Calculated properties

formula & space group & case & theory & remark & result \\
\hline
rutile titania & P4$_{2}$/mnm & Cl$_\text{O}$ center, 1-in-16 replacement & PBE+U & doubtful & cell spin magnetic moment 1 μ_B \\
SnGe$_{2}$Si$_{2}$ & R3m & Ga$_\text{Ge}$ center (next to 4 Ge), dopant: Ga, 25% & DFT-PBE & - & electronic DOS in a window of about ±0.4 eV centered on the Fermi energy 0.200 states/eV per atom \\